Calculated properties

Formula  Theory  Remark  Adsorption energy per atom of the first monolayer, free-atom reference (positive = exothermic) [eV]
epitaxial Co film lattice-matched in plane to bare Ti-terminated TiN(111)  r2SCAN+rVV10  this method missed its lab check on wetting; the slab's magnetism may be an artefact  4.74
pseudomorphic V/Mo(100)  rev-vdW-DF2  the same calculation in r2SCAN+rVV10 missed its lab check on wetting; the program warned about an electronic state  5.99
pseudomorphic V on Fe(100)  PBEsol  the same calculation in r2SCAN+rVV10 missed its lab check on wetting; the program warned about an electronic state  6.12
pseudomorphic Pt/V(100)  PBEsol  the same calculation in r2SCAN+rVV10 missed its lab check on wetting; the program warned about an electronic state  7.84